## HfSnSi2O8 (space group I-4m2)
PW91 results
remark: doubtful: it includes the strain energy of another functional's geometry
formation energy: -2.61 eV per atom

## ordered Zr$_{0.25}$Ti$_{0.75}$Si$_{2}$ (space group Pmm2, #25)
RPBE results
formation energy: -0.55 eV per atom

## Bi1 Ge1 Sb3 Se7 (space group P3m1, #156)
rev-vdW-DF2 results
formation energy: -0.29 eV per atom

## Nb4 P7 Ta3 (space group C2/m, #12)
MACE-MPA-0 (machine-learned potential) results
formation energy: -0.64 eV per atom